First-principles data

formula & symmetry & method & result \\
\hline
Ho2ReC2 & Pnma & r2SCAN & average Bader volume per Ho atom 15.4 Å3; average Bader volume per Re atom 22.0 Å3; average Bader volume per C atom 14.1 Å3 \\
Fe4Zr2ScGe4 & Immm & r2SCAN & average Bader volume per Sc atom 11.6 Å3; average Bader volume per Zr atom 14.3 Å3; average Bader volume per Fe atom 13.5 Å3; average Bader volume per Ge atom 19.8 Å3 \\
RhRuNi2 & I-4m2 & r2SCAN & average Bader volume per Ni atom 10.2 Å3; average Bader volume per Ru atom 13.8 Å3; average Bader volume per Rh atom 13.9 Å3 \\
NiRhZn6 & Fmmm & r2SCAN & average Bader volume per Ni atom 12.7 Å3; average Bader volume per Rh atom 17.0 Å3; average Bader volume per Zn atom 12.7 Å3 \\
Ba3LaScS6 & R-3c & r²SCAN+rVV10 & average Bader volume per Ba atom 26.6 Å3; average Bader volume per La atom 22.3 Å3; average Bader volume per Sc atom 10.0 Å3; average Bader volume per S atom 31.3 Å3 \\
ZrSc2Ag2S6 & P-31m & r2SCAN & average Bader volume per Ag atom 18.5 Å3; average Bader volume per Sc atom 9.8 Å3; average Bader volume per Zr atom 12.5 Å3; average Bader volume per S atom 26.3 Å3 \\
K4Y3USe8 & R-3m & r²SCAN+rVV10 & average Bader volume per K atom 21.2 Å3; average Bader volume per Y atom 15.5 Å3; average Bader volume per U atom 22.4 Å3; average Bader volume per Se atom 38.8 Å3 \\
Na3K2CsBr6 & C2/m & r²SCAN+rVV10 & average Bader volume per Cs atom 37.0 Å3; average Bader volume per K atom 22.2 Å3; average Bader volume per Na atom 10.1 Å3; average Bader volume per Br atom 45.2 Å3 \\
Zn2Ca3Ge3 & Cmcm & r2SCAN & average Bader volume per Ca atom 14.7 Å3; average Bader volume per Zn atom 19.0 Å3; average Bader volume per Ge atom 29.9 Å3 \\
BaZnOTe & P63mc & r²SCAN+rVV10 & average Bader volume per Ba atom 27.2 Å3; average Bader volume per Zn atom 14.7 Å3; average Bader volume per O atom 17.1 Å3; average Bader volume per Te atom 42.4 Å3 \\
chalcopyrite InAgSe2 & I-42d & r²SCAN+rVV10 & average Bader volume per Ag atom 23.9 Å3; average Bader volume per In atom 21.2 Å3; average Bader volume per Se atom 32.7 Å3 \\
Pt3ZnAl2 & P4/mmm & r2SCAN & average Bader volume per Pt atom 21.8 Å3; average Bader volume per Zn atom 10.9 Å3; average Bader volume per Al atom 4.8 Å3 \\
La10Ge3Te3 & P-62m & r2SCAN & average Bader volume per La atom 27.8 Å3; average Bader volume per Ge atom 35.5 Å3; average Bader volume per Te atom 37.4 Å3 \\
KLi2LaI6 & R3 & r²SCAN+rVV10 & average Bader volume per K atom 22.4 Å3; average Bader volume per Li atom 4.4 Å3; average Bader volume per La atom 23.7 Å3; average Bader volume per I atom 53.5 Å3 \\
HfZnCu2S4 & I-42m & r2SCAN & average Bader volume per Cu atom 13.8 Å3; average Bader volume per Zn atom 13.0 Å3; average Bader volume per Hf atom 15.0 Å3; average Bader volume per S atom 25.5 Å3 \\
VOF & Ama2 & r²SCAN+U & average Bader volume per V atom 8.2 Å3; average Bader volume per O atom 12.9 Å3; average Bader volume per F atom 11.9 Å3 \\